DFT results

Task: estimate the PBEsol on HSE06 geometries result for Cl on O's site next to Nb on Zr's site in monoclinic ZrO2 (space group P21/c) (charge 0, spin 1, on the O site with 3 Zr at a mean 2.09 Å, about C1 symmetry, nucleus: O with 3 Zr at 2.14 to 2.29 Å and 1 Nb at 2.23 Å, 2.23 Å from the atom with the most spin).
Answer: isotropic ¹⁷O hyperfine coupling a 1.30 MHz, axial ¹⁷O hyperfine coupling b (A∥ = a + 2b) 1.64 MHz, quadrupole coupling eQVzz/h of ¹⁷O -1.65 MHz and net spin on the atom (in its Voronoi cell) 0.056 electrons

Task: estimate the PBEsol result for polar orthorhombic HfO2 (space group Pca2_1) with 6.25% of the cations replaced by Ca and 12.5% by Ta (0 GPa, one Hf26Ta4Ca2O64 quasirandom supercell, spatially uniform +P to −P switching, tetragonal pathway) (remark: the same calculation in r2SCAN+rVV10 missed its lab check; real films switch at far lower fields).
Answer: intrinsic coercive field from the path's steepest slope (forward) 12.9 MV/cm and intrinsic coercive field from the path's steepest slope (backward) 16.7 MV/cm

Q: What does one-shot HSE06 on r²SCAN+rVV10 orbitals and geometries give for a free-standing (101) film of 6 cation layers cut from anatase (I41/amd) TiO2 (2×1 cell, bare, doped with 2 N for O and 1 O vacancy per 39 Å² cell, dopants in the second cation layer) (remark: not checked against measurements; one-shot gaps come out too wide in this compound; the k-mesh can miss a band edge)?
A: The electron affinity (face near the dopants) is 4.13 eV, the electron affinity (far face) is 4.20 eV and the computed band gap (counting any surface states) is 3.5 eV.

Q: What does ωB97M-V/C-PCM//B3LYP-D4 give for the aqueous cleavage of the Si-Si bond of SiHF2-SiH3 (a cluster model of silicon) by water (helped by NH3) (3 further explicit waters, etchant at 1 mol/L, associative path) (remark: this method missed its lab check)?
A: The Gibbs energy of the reactant complex relative to the separated reactants (25 °C) is 27.2 kJ/mol, the Gibbs energy of the first transition state relative to the separated reactants (Si-O forms and 2 H transfers, 25 °C) is 30.4 kJ/mol, the Gibbs energy of the first intermediate relative to the separated reactants (adduct, 25 °C) is -16.8 kJ/mol, the Gibbs energy of the second transition state relative to the separated reactants (Si-Si breaks, 25 °C) is 34.5 kJ/mol, the Gibbs energy of the second intermediate relative to the separated reactants (with the bond broken and a new group on the center, 25 °C) is 21.4 kJ/mol and the Gibbs energy of the third transition state relative to the separated reactants (2 H transfers, 25 °C) is 25.4 kJ/mol.

Q: What does PBEsol (partly with r²SCAN force constants) + T-matrix give for N on C's site in C (space group Fd-3m) (charge -1) (remark: not checked against measurements; from a small supercell, whose images affect the defect strongly)?
A: The lowest resonant phonon-scattering frequency (sharp or broad, from the scattering phase shifts) is 14 THz.

Task: estimate the r²SCAN+rVV10 result for BF3 adsorbed on fluorinated β-Ga2O3(010), with 2.9 terminal F and 8.7 bridging F per nm² (coverage 0.73 per nm², intact) (remark: the surface is metastable, as it has a lower form).
Answer: net Bader charge on the adsorbate 0.02 e and vacuum level shift on adsorption 0.15 eV

Task: estimate the r²SCAN+rVV10 result for the reaction O-SiH(NMe2)(OH)* + H2O → O-SiH(OH)2* + HNMe2 (co-reactant's ligand exchange; following O-H* + SiH(NMe2)3 → O-SiH(NMe2)2* + HNMe2 and then O-SiH(NMe2)2* + H2O → O-SiH(NMe2)(OH)* + HNMe2; the grafted Si is bonded to one O of the surface) on α-cristobalite SiO2(101) with a single-silanol density of 4.9 nm⁻² (in-plane supercell area of 1.63 nm²) (remark: not checked against measurements; the by-product is still bonded).
Answer: reaction energy (from the separated reactants to the adsorbed products, before desorption) -0.31 eV and desorption energy of the gaseous product 0.33 eV

Q: What does rev-vdW-DF2 + harmonic transition-state theory give for outward hopping of N at the Si termination of IrSi(011) (cell axes with b < a < c, weakest-bound atom of 5.1 N/nm² adsorbed (4 per cell), the other adatoms kept on the surface, from the most stable site 2.15–4.3 Å below the surface to the most stable site within the top 2.15 Å) (remark: not checked against measurements; the layer reconstructs the surface, and other reconstructions may be lower; a whole plane shifted sideways, so it may depend on the slab's size)?
A: The log10 of the rate constant in s⁻¹ (200 °C) is -5.8, the log10 of the rate constant in s⁻¹ (300 °C) is -2.5 and the log10 of the rate constant in s⁻¹ (400 °C) is -0.2.

Q: What does HSE06 give for Na substituting for Al (Na_Al) in corundum (aluminium oxide) (charge -1, spin 1/2, about C1 symmetry, nucleus: O with 4 Al at 1.87 to 2.04 Å, 2.18 Å from the atom with the most spin)?
A: The isotropic ¹⁷O hyperfine coupling a is -52.6 MHz, the axial ¹⁷O hyperfine coupling b (A∥ = a + 2b) is -46.7 MHz, the quadrupole coupling eQVzz/h of ¹⁷O is -4.92 MHz, the field-gradient asymmetry η is 0.75, the net spin on the atom (in its Voronoi cell) is 0.276 electrons and the net s spin on the atom (in its PAW sphere) is 0.008 electrons.

Task: estimate the r²SCAN+rVV10 result for the reaction Ni(CO)4 → Ni(CO)3* + CO (neutral ligand's displacement) on NH2/NH-terminated β-Si3N4(0001) (6.0 NH2 nm⁻², 6.0 NH nm⁻²) (A = 1.50 nm² per surface cell).
Answer: Bader charge of the reacting N atom at the transition state -1.54 e, Bader charge of the reacting Ni atom at the transition state 0.60 e and Bader charge of the reacting C atom at the transition state 1.16 e

Task: estimate the r²SCAN+rVV10 result for a single Na adatom on Si(100)-(2×1), with one OH and one H on each dimer, and every OH on the same side of the row (remark: may depend on the cell and k-mesh).
Answer: distance to the nearest O atom (at its lowest site) 2.31 Å, height above the clean surface's outermost atom (at its lowest site) -0.73 Å, Bader charge (at its lowest site) 0.91 e and magnitude of its Hirshfeld spin moment (at its lowest site) 0.00 μB

Task: estimate the RPBE result for Si diffusion in fcc Rh along the Σ3 (111) symmetric tilt grain boundary with tilt axis [1-10] (remark: the same calculation in r2SCAN missed its lab check).
Answer: migration barrier of the pair of substitutional Si and a vacancy on Rh sites (along [1-10]) 0.97 eV and migration barrier of the pair of substitutional Si and a vacancy on Rh sites (along [11-2]) 0.97 eV

Q: What does PBE0-D3(BJ)/SMD//B3LYP-D4 give for acid hydrolysis of the Si–O bond in the SiO2 cluster model Si(OSiH3)F2-OSiH3 by aqueous H3O⁺ (1 extra explicit H2O, 1 M etchant, associative mechanism) (remark: this method missed its lab check; with so few waters the barrier may be far off)?
A: The Gibbs energy barrier at 25 °C (largest rise from the reactants or any minimum reached first) is 108.0 kJ/mol and the log10 of the Eyring rate per bond in s⁻¹ (25 °C, 1 mol/L of etchant) is -6.1.

Task: estimate the r²SCAN+rVV10 result for the Mo(110)/w-Al0.67Sc0.33N(0001)/Mo(110) capacitor in short circuit (8 cation planes thick, ordered alloy with zigzag chains of the rarer cation, bcc Mo strained to fit the film, abrupt single-domain model, with Hf in place of all the outermost cations at its top interface, at the bottom electrode) (remark: this method missed its lab check; includes any change in the interface's bonding).
Answer: change in the electron barrier on polarization switching (pointing away from the electrode minus toward it) -0.54 eV and effective screening length -0.022 Å

Q: What does r2SCAN give for cleavage fracture on (110) planes in calcia (space group #225) (cleavage across an interplanar gap of 1.69 Å, exposing Ca and O atoms on each side)?
A: The density of broken bonds is 24.6 per nm² and the longitudinal elastic stiffness along the plane's normal is 225 GPa.

Task: estimate the ωB97M-V//r²SCAN+rVV10 result for the ligand transfer F* + SiCl(CH3)3 → Cl* + SiF(CH3)3, which hands Cl to a top Hf atom (originally bonded to 5 F and 3 O) on m-HfO2(-111) fluorinated to 18.3 F per nm² (surface area of 1.31 nm² per cell) (remark: not checked against measurements; a surface atom is also pulled from its site; the starting site has a lower form; the surface is metastable, as it has a lower form).
Answer: reaction energy (from the separated reactants to the adsorbed products, before desorption) 0.16 eV

Q: What does PBE0-D3(BJ)/SMD//B3LYP-D4 give for the breaking of the germanium–germanium bond in GeH(GeH3)2-GeH3 (a molecular model of germanium) by the OH⁻ anion with the N(CH3)4⁺ cation in water (direct mechanism with no adduct intermediate, 3 additional explicit waters, preformed etchant complex at 1 mol/L) (remark: this method missed its lab check; ωB97M-V's barriers for Ge and SiGe are far above those from measured etch rates)?
A: The Gibbs energy barrier at 25 °C (largest rise from the reactants or any minimum reached first) is 100.9 kJ/mol and the log10 of the Eyring rate per bond in s⁻¹ (25 °C, 1 mol/L of preassociated etchant) is -4.9.

Task: estimate the optB88-vdW result for antimony tritelluride (space group #166) (tetradymite structure, tensile strain along [10-10], remaining stress components zero) (remark: the same calculation in r2SCAN+rVV10 missed its lab check; in r2SCAN+rVV10 an instability sets in before the peak).
Answer: ideal tensile strength (first peak of the true stress) 5.63 GPa

Q: What does RPBE//rev-vdW-DF2 give for *BH3 → *BH2 + *H on Ir(111) predosed with chlorine to 7.8 atoms nm⁻² (in-plane cell area 1.03 nm²) (remark: not checked against measurements; the layer rearranges into a higher form than its reference, and a lower one may exist; an adsorbed state may be short-lived; the search may have missed a lower arrangement of the layer)?
A: The reaction energy (each species adsorbed separately) is 0.19 eV.

Q: What does r2SCAN give for the Cl-O complex (off-center substitutional Cl at the Ru site, interstitial O) in Ru (space group P63/mmc, #194) (96 atoms in the defect-free supercell) (remark: not checked against measurements; may include binding to the vacancy beside Cl; the interaction reaches far, so further shells and periodic images may matter)?
A: The binding energy (of the most stable configuration found, positive if they attract) is 1.428 eV.

Task: estimate the r²SCAN ΔSCF result for an O atom (neighbours Ga at 1.78 Å (which has 5 O), Ga at 1.78 Å (4 O); 3.88 Å from the defect) at an O vacancy (charge 0; the missing O was bonded to 2 In and 2 Ga; nearest metals Ga at 1.0 Å, Ga at 2.2 Å, In at 2.2 Å, In at 2.8 Å and Ga at 3.2 Å) in amorphous In-Ga-O with In:Ga = 1:5 (remark: not checked against measurements; a learned potential made the glass).
Answer: core-level O 1s binding-energy shift (relative to its element's mean in the defect-free film) -0.79 eV

Q: What does r2SCAN give for Ar hopping between interstitial positions in tantalum heminitride (space group #162) (highest saddle point for diffusion in the (001) plane, Ar coordinated by 6 Ta and 4 N)?
A: The Bader charge of Ar is -0.51 e and the Bader volume of Ar is 12.9 Å³.

Task: estimate the r2SCAN result for B hopping between interstitial positions in nickel monosilicide (space group #62) (highest saddle on the diffusion path lying in the (001) plane, nearest neighbours of B: 2 Ni, 3 Si, host Si displaced from lattice positions).
Answer: shortest B-Ni distance 1.87 Å, shortest B-Si distance 1.90 Å, distance of B from the nearest ideal Si site (a vacated one) 0.71 Å and length of B's hop 3.34 Å

Task: estimate the ωB97M-V/SMD//B3LYP-D4 result for cleavage of the Sn–O bond of Sn(OH)3–OSi(OH)3, a molecular model of tin silicate, by HF together with H3O⁺ in water (3 more waters included explicitly, 1 mol dm⁻³ etchant with its components already associated, metal first takes up the new ligand) (remark: this method missed its lab check; includes the metal's uptake of water; the metal may hold too few waters; forms with a further bridge, which can be much lower, were left out).
Answer: electronic energy of the third transition state relative to the separated reactants (Sn-O breaks) -125.9 kJ/mol

Q: What does r²SCAN+rVV10 give for one Re adatom on free-standing monolayer 1H-MoS2 with one Mo replaced by Nb (adsorbed state, relaxed) (remark: this method missed its lab check)?
A: The distance from the sheet's mid-plane is 2.82 Å.

Q: What does rev-vdW-DF2 give for an isolated Pb atom adsorbed on the basal plane of single-layer 1T-SnS2 (remark: the same calculation in r2SCAN+rVV10 missed its lab check on barriers)?
A: The hopping diffusion barrier in the easiest direction is 0.297 eV.

Q: What does r2SCAN give for vacancy-mediated migration of Bi in trimolybdenum silicide (space group #223) (substitutional on the Mo site, paired with a Mo vacancy, chemical potentials limited by the elemental phases or spontaneous vacancy formation, competing compounds neglected) (remark: this method missed its lab check; an upper bound; diffusion in real samples may be far faster)?
A: The activation energy of diffusion with equilibrium vacancies (Mo-rich) is 3.72 eV and the activation energy of diffusion with equilibrium vacancies (Si-rich) is 3.28 eV.

Q: What does HSE06+D3(BJ) give for the hydrogen interstitial (H_i) in the vicinity of the monolayer WSe2/a-HfO2 interface (distance to interface 2 = 5.6 Å, in a-HfO2, CN(O) = 1 at q = +1, CN(Hf) = 3 at q = -1) (remark: one site in one model; one charge is only metastable; this method missed its lab check)?
A: The transition level above valence band of amorphous HfO2 (0/-1) is 2.06 eV and the transition level below conduction band of amorphous HfO2 (0/-1) is 3.50 eV.

Q: What does r²SCAN+rVV10 with HSE06 band edges give for P in an interstitial position (P_i) in ordered AlSb0.75As0.25 (space group #215) (ordered alloy, under the most favorable growth conditions for the defect, Δμ_P = -0.98 eV relative to the elemental phase) (remark: a lower state may be missing; the guest may have taken a host atom's site; not checked against measurements)?
A: The formation energy with Fermi level at valence band top (charge +3) is 2.02 eV.

Q: What does HSE06 give for Rh substituting for Hf (Rh_Hf) in ordered Hf0.5Zr0.5O2 (space group #7) (polar orthorhombic phase, Hf and Zr in alternate (001) planes, charge 0, spin 1/2, about C1 symmetry, nucleus: O with 1 Rh at 2.07 Å, 2 Zr at 2.13 to 2.25 Å and 1 Hf at 2.35 Å, 2.07 Å from the atom with the most spin)?
A: The net p spin on the atom (in its PAW sphere) is 0.076 electrons.

Q: What does HSE06 on r²SCAN geometries give for a Zn atom (bonded to 5 O; to 4 O without the defect; 3.83 Å from the defect) at an O vacancy (charge +2; the missing O was bonded to 4 Zn; nearest metals Zn at 1.6 Å, Zn at 1.9 Å, Zn at 2.2 Å, Zn at 2.5 Å and Zn at 3.1 Å) in amorphous Ga-Zn-O with Ga:Zn = 1:5 (remark: such values missed their lab check; a learned potential made the glass; includes a lasting rearrangement of the glass; the sign means little, as η is near 1)?
A: The quadrupole coupling C_Q of ⁶⁷Zn is -16.9 MHz.

Q: What does DD-r²SCAN give for interstitial Al in wurtzite AlN (space group P63mc) (net spin 1 μB at charge +2 and 0 μB at charge +1) (remark: one charge is never the lowest (negative U))?
A: The transition level above valence band (+2/+1) is 4.13 eV and the transition level below conduction band (+2/+1) is 2.52 eV.